Computed values

At the r2SCAN molecular dynamics level, the recoil ejection of I from the surface of clean Cu(111) + 1.5 I/nm² (outermost surface I, 3-fold coordinated to Cu, one run after a 3.231 eV kick straight out along the normal, lateral cell area 0.66 nm², 0 K) shows a local magnetic moment in the atomic spheres of the I at 24.49 fs of 0.00 Bohr magnetons, a local magnetic moment in the atomic spheres of the I at 53.04 fs of 0.00 Bohr magnetons, a local magnetic moment in the atomic spheres of the I at 87.46 fs of 0.00 Bohr magnetons, a local magnetic moment in the atomic spheres of the I at 123.33 fs of 0.00 Bohr magnetons and a local magnetic moment in the atomic spheres of the I at 177.14 fs of 0.33 Bohr magnetons.